DFT results

Formula  Space group  Case  Theory  Result  experiment
rock-salt ZnS  -  ε<sub>biax</sub> = -2.4% in the (001) plane  BEEF-vdW  R(589 nm) 30.90 %; n(589 nm) 3.503; extinction coefficient k at 589 nm 0.030; n(193 nm) 1.591; extinction coefficient k at 193 nm 2.274  unstrained ZnS (phase not stated): refractive index = 2.37 (single value)
TlRbK<sub>2</sub>Cl<sub>4</sub>  P2/m  -  HSE06+BSE  exciton binding energy (lowest direct state) 1.126 eV; lowest bright exciton energy 4.089 eV; E<sub>onset</sub> (α = 10 μm⁻¹) 3.952 eV; R(589 nm) 9.445 %; n(589 nm) 1.887  -
HfTi4N5  Immm  -0.5% uniaxial strain along [010]  DFT (PBEsol)  V/N 9.7 A^3/atom  -
BaTa4C6  P4/mmm  +2% uniaxial strain along [110]  CHGNet 0.3.0 (machine-learned potential)  energy difference ΔE with respect to the unstrained lattice 3.265 meV/atom; uniaxial tensile stress (negative in compression) 3.595 GPa  -
MgSc<sub>2</sub>HfN<sub>4</sub>  P2/m  -  PET-MAD-S 1.6 (machine-learned potential)  formation energy -1.97 eV per atom  -
Sr<sub>3</sub>CaSe<sub>4</sub>  Pm-3m  +2.25% shear, axes [110] and [001]  DFT (PBEsol)  ⟨d<sub>NN</sub>⟩ 3.066 angstrom; d<sub>min</sub>(Sr–first shell) 3.066 angstrom; longest center-to-vertex distance in the Sr coordination polyhedron 3.066 angstrom  -
PtCuF<sub>4</sub>  Immm  under uniaxial strain of +1.5% in the [100] direction  DFT (PBEsol)  average DOS within approximately ±0.2 eV of the Fermi level 0.523 states/eV per atom; spin polarisation in the vicinity of the Fermi level -66.51 %; maximum atom-resolved spin moment 0.427 μB; energy difference ΔE with respect to the unstrained lattice 0.514 meV/atom; uniaxial tensile stress (negative in compression) 0.797 GPa  -
MoRu5  Cmmm  at 1.5 GPa  vdW-DF-cx  calculated VBM–CBM gap 0.00 eV  -
Ti<sub>2</sub>ZrSe<sub>5</sub>Te  P3m1  -  r2SCAN+rVV10  average DOS within approximately ±0.2 eV of the Fermi level 0.216 states/eV per atom  -
ZrTeSe  P-3m1  -  vdW-DF  average DOS within approximately ±0.4 eV of the Fermi level 0.277 states/eV per atom  -
NiZn<sub>13</sub>  C2/m  -  HSEsol  average DOS within approximately ±0.4 eV of the Fermi level 0.187 states/eV per atom  -
Ca<sub>3</sub>LaNP<sub>2</sub>  Immm  -  HSEsol  calculated minimum direct band gap 1.449 eV  -
PdNi<sub>7</sub>Si<sub>8</sub>  Cm  ε<sub>biax</sub> = +2% in the (010) plane  DFT (PBEsol)  calculated VBM–CBM gap 0.00 eV  -
Ti<sub>3</sub>MoAl<sub>2</sub>  Cmmm  ε<sub>biax</sub> = -3% in the (100) plane  DFT (r2SCAN)  average DOS within approximately ±0.4 eV of the Fermi level 0.579 states/eV per atom; energy difference ΔE with respect to the unstrained lattice 30.29 meV/atom; mean in-plane normal stress in the tension-positive convention -10.23 GPa  -
La<sub>2</sub>Mg<sub>5</sub>Si<sub>3</sub>  P4mm  -  DFT (r2SCAN)  average DOS within approximately ±0.2 eV of the Fermi level 0.361 states/eV per atom  -
BaRhIrSn<sub>2</sub>  I-4m2  ε<sub>biax</sub> = +2.4% in the (100) plane  PET-OMAD-S (machine-learned potential)  V/N 23.9 A^3/atom  -